Simulation summary

- In2SeS in Pmn21, no. 31, (110) face, d_slab = 11.4 Å: HSE12 calculated direct band gap 1.554 eV
- Sr2Bi2O2Te3 in C2/m, (010) surface, 8.5 Å film: r2SCAN calculated direct band gap 1.181 eV
- Hg2Zn2S3Te in P3m1, (11-20) surface, 6.1 Å film: HISS calculated direct band gap 2.539 eV
- CuMgAs in P3m1, no. 156, (11-20) face, d_slab = 4.1 Å: HSE12s calculated direct band gap 1.270 eV
- Ga2In3P5 in I-4m2, no. 119, (100) face, d_slab = 8.0 Å: HSE06 calculated direct band gap 2.150 eV
- C in Fd-3m, no. 227: SCC-DFTB+LJ (tight binding) calculated direct band gap 6.794 eV; vs lab value: smallest direct gap 7.3 eV (diamond, 298 K)
- ZnGaSnSb3 in Imm2: HSE06 (remark: doubtful) calculated direct band gap 0.307 eV
- Ba2OsH6 in Fm-3m, (111) surface, 9.2 Å film: N12-SX calculated direct band gap 1.869 eV
- Co2NbScSb2 in Pmn21, no. 31: evGW0@PBEsol calculated direct band gap 1.160 eV
- TlOCl in Pmmn, no. 59: HSEsol calculated direct band gap 2.295 eV
- MgCdZnSe3 in P63mc, (10-10) surface, 10.8 Å film: HSE06 calculated direct band gap 2.501 eV
- AgLaOSe in P4/nmm, no. 129, (100) face, d_slab = 10.2 Å: HSE06 calculated direct band gap 1.621 eV
- Ga3In2PSb4 in R3m, no. 160, (11-20) face, d_slab = 6.5 Å: HSE06 calculated direct band gap 0.944 eV
- B5PAs3Sb in R3m, no. 160, (11-20) face, d_slab = 3.4 Å: HSE06 calculated direct band gap 2.151 eV
- PdRa2O3 in Immm, no. 71, (001) face, d_slab = 13.5 Å: HSE06 calculated direct band gap 2.058 eV
- PtS2 in Pbca, no. 61, freestanding sheet, 2-layer stack: TPSS calculated direct band gap 1.862 eV
- Au2SrSiSe4 in I222, no. 23, (100) face, d_slab = 6.6 Å: PBEsol calculated direct band gap 2.138 eV
- Mg2Sn2GeO8 in C2/m, (100) surface, 15.0 Å film: r2SCAN+rVV10 calculated direct band gap 3.221 eV
- LuH2O2Cl in P21/m, no. 11, (010) face, d_slab = 3.5 Å: HSE06 calculated direct band gap 5.973 eV
- MgCa2O3 in P-3m1, no. 164, (11-20) face, d_slab = 9.7 Å: HSE06 calculated direct band gap 3.549 eV
- Mg6SSe5 in C2/m, no. 12, (010) face, d_slab = 17.2 Å: HSEsol calculated direct band gap 1.992 eV
- Ni2La2O5 in P42/m, no. 84, (110) face, d_slab = 9.3 Å: HSE06 calculated direct band gap 2.153 eV
- YbBr2 in Pbca, no. 61: PBEsol calculated direct band gap 0.678 eV
- AlMg2NaSe4 in I-42m, no. 121, (100) face, d_slab = 12.6 Å: PBEsol calculated direct band gap 1.618 eV